Randomly placed Ta atoms on Ir sites in Ir (Fm-3m, no. 225) (5.8 per 100 lattice sites) was studied in DFT (PBEsol), where its electronic density of states at the Fermi energy, N(EF) equals 0.85 states/(eV atom).

Within rev-vdW-DF2//r2SCAN+rVV10, the etch step *Zr + *NH2 + HCl(g) → *Zr-Cl + NH3(g) (HCl turning NH2 into NH3; once the site has reacted with 2 HCl) on bare ZrN(100) (1.36 nm² cell) (remark: not checked against measurements; a barrierless path may exist; a higher saddle may lie on the way; the saddle covers only a later part of the step; the saddle covers only part of the step) is found to have a backward barrier from the adsorbed product state of 1.85 eV.

Within rev-vdW-DF2//r2SCAN+rVV10, the etch step (*Ge)2(*GeH)GeF + HF(g) → (*Ge)2GeF2 + *GeH2 (HF breaking the Ge-Ge dimer bond) on dimerized Ge(100)-(2×1) with one terminal Ge-H bond per dimer atom (1.28 nm² cell) (remark: not checked against measurements) is found to have an energy change on adsorption of the intact reactant (negative if bound) of -0.52 eV.

Within HSE06 on r2SCAN geometries, a Zn atom (bonded to 4 O; 3.79 Å from the defect) at an O vacancy with one H 2.8 Å away (charge -1; as H on metal; the missing O was bonded to 3 Ga; the metals nearest to the vacant site are Ga at 1.5 Å, Ga at 1.6 Å, Ga at 2.3 Å, Ga at 2.9 Å and Ga at 3.1 Å) in Ga-Zn-O in the amorphous phase (Ga:Zn at. ratio 5:1) (remark: such values missed their lab check; a learned potential made the glass; metals trap two of the electrons) is found to have a ⁶⁷Zn quadrupolar coupling constant C_Q of 13.5 MHz.

Within HSE06 hybrid DFT, the Ga_As centre near the interface of HfO2-capped GaAs(110) (1.1 Å into the GaAs from interface 1, the upper (110) face of GaAs against HfO2, at a site bonded to 3 Ga + 1 Hf) (remark: one site in one model; one charge is only metastable; this method missed its lab check; includes rebonding) is found to have an ε_vert(+2→+1) − E_VBM(GaAs) of 0.46 eV, a relaxation energy after the vertical transition from charge +2 to +1 of 0.75 eV and a mass-weighted structural difference between the equilibrium geometries in charge states +2 and +1 of 5.8 amu^½ Å.

Ir diffusion by exchange with a vacancy in TaC (Fm-3m, no. 225) (on C's site, paired with a vacancy of C) was studied in r2SCAN meta-GGA (remark: not checked against measurements), where its vacancy–solute binding energy, positive for attraction equals 0.12 eV.

an N vacancy with added H near the interface of Al2O3 on Al0.25Ga0.75N(0001) (1.5 Å into the Al0.25Ga0.75N from interface 1, the Ga face, (0001), of Al0.25Ga0.75N against Al2O3) was studied in HSE06 hybrid DFT (remark: one site in one model; the defect moves or rebonds away from this site; includes a wider rearrangement of the stack; an unsure charge correction; the passivant doesn't stay bonded at the defect; its depth differs with its charge; not checked against measurements), where its binding energy of H referenced to interstitial H (5.0 Å into Al0.25Ga0.75N), Fermi energy at the VBM of Al0.25Ga0.75N, positive = bound equals 0.18 eV and its binding energy (positive if bound) relative to interstitial H 5.0 Å into the Al0.25Ga0.75N, Fermi level at mid-gap of Al0.25Ga0.75N equals 0.18 eV.

the elementary step HCOOH* → COOH* + H* on CO-covered Mo(110) with 10.7 preadsorbed CO per nm² (1.12 nm² cell) was studied in optB88-vdW//rev-vdW-DF2 (remark: not checked against measurements), where its surface reaction energy ΔE, each adsorbate in its own cell equals -0.13 eV.

As on O's site in bixbyite In2O3 (Ia-3) (charge +2, spin 1/2, about C1 symmetry, nucleus: O with 1 As at 1.79 Å and 2 In at 2.23 to 2.24 Å, 1.79 Å from the atom with the most spin) was studied in DD-PBE0 on HSE06 geometries (remark: this charge is never the stable one), where its isotropic hyperfine interaction with the oxygen-17 nucleus equals -8.64 MHz, its anisotropic part b of the ¹⁷O hyperfine interaction (A∥ = a_iso + 2b) equals -15.1 MHz, its nuclear quadrupole coupling constant of ¹⁷O equals -6.99 MHz and its spin density integrated over the atom's Voronoi cell equals 0.080 electrons.

Within HISS, substitutional Zn on an Hf site near the amorphous HfO2/amorphous InGaZn4O7 interface (2.5 Å into the amorphous HfO2 from interface 1, at a site bonded to 7 O) (remark: one site in one model; shallow levels aren't counted) is found to have a q(EF = E_VBM), a-InGaZn4O7 of 2 e and a stable defect charge for the Fermi level at the bottom of the conduction band of amorphous InGaZn4O7 of -2 e.

Within r2SCAN+rVV10, polar orthorhombic (Pca21) ZrO2 with Al on 3.12% of the cation sites and V on 3.12% of the cation sites (stress-free, one quasi-random Zr30AlVO64 cell, uniform polarization reversal through the tetragonal structure) (remark: this method missed its lab check; real films switch at far lower fields) is found to have an intrinsic coercive field from the maximum slope of the switching path, forward of 8.5 MV/cm and an intrinsic switching field from the maximum slope of the energy path, backward of 6.5 MV/cm.

A Ga monovacancy next to B replacing Ga (V_Ga–B_Ga) in zinc blende GaAs (F-43m, no. 216) (charge -1, spin 1, about Cs symmetry, nucleus: As with 4 Ga at 2.45 to 2.48 Å, 7.9 Å from the atom with the most spin, mean of 2 alike) was studied in DD-PBE0 on HSE06 geometries, where its arsenic-75 quadrupolar coupling constant CQ equals 11.7 MHz and its spin density integrated over the atom's Voronoi cell equals 0.042 electrons.